Calculated properties

MgAl2SiO6 [P-3m1]
functional: r2SCAN
effective mass of electrons: 0.47 m₀

Pb2HfTiO6 [P4/mmm, tetragonal]
functional: LDA+U
remark: doubtful
effective mass of electrons: 0.79 m₀

Ba2SnTiO6 [P4/mmm, tetragonal], under biaxial strain of -1% in the (110) plane
functional: PBE
remark: doubtful
effective mass of electrons: 0.42 m₀

AsSbSTe2 [R3m]
functional: r2SCAN
effective mass of electrons: 0.16 m₀

Hf2SnS6, free-standing 2D crystal
functional: GLLB-SC
effective mass of electrons: 0.45 m₀

CaHgOS [P63mc, hexagonal]
functional: LDA
effective mass of electrons: 0.15 m₀

LiInPBr [R3m]
functional: PBE+D3(BJ)
effective mass of electrons: 0.43 m₀

NaHZr2O5 [Cm, monoclinic]
functional: PBE
effective mass of electrons: 1.43 m₀

InNO4 [P3221, trigonal]
functional: PBE
effective mass of electrons: 0.33 m₀

ScAlN2 [R-3m], -1% biaxial strain in the (11-20) plane
functional: vdW-DF-cx
remark: doubtful
effective mass of electrons: 0.35 m₀

Li8SiGeO8 [Amm2, orthorhombic], ε_[010] = -0.8%, uniaxial
functional: PBEsol
effective mass of electrons: 0.64 m₀

ordered Sc0.6Al0.4N [Immm, orthorhombic], under +1.5% shear between [100] and [001]
functional: PBEsol
remark: doubtful
effective mass of electrons: 0.35 m₀

Sr3HfZr2O9 [P4/mmm], +1% uniaxial strain along [001]
functional: revTPSS
effective mass of electrons: 0.50 m₀

Sc2In2AlN5 [R3m]
functional: r2SCAN+rVV10
effective mass of electrons: 0.46 m₀

Al3Sb2As [P3m1]
functional: LDA
effective mass of electrons: 0.11 m₀

LiBaGaP2 [I-4m2, tetragonal], ε_[001] = -1%, uniaxial
functional: PBE+D3
effective mass of electrons: 0.32 m₀